Computed values

LAK on r²SCAN geometries run on amorphous InGaZnO4 quenched at 3 K/ps, O atom (bonded to 1 In, 1 Ga and 1 Zn; 2.45 Å from the defect) at interstitial H (charge -1; as H on metal; nearest metals Ga at 1.6 Å, Zn at 1.8 Å, Zn at 2.5 Å, Ga at 2.6 Å and Zn at 2.7 Å) (remark: such values missed their lab check; a learned potential made the glass; usually not the lowest form at this charge) finished: nuclear quadrupole coupling constant C_Q of ¹⁷O = 5.27 MHz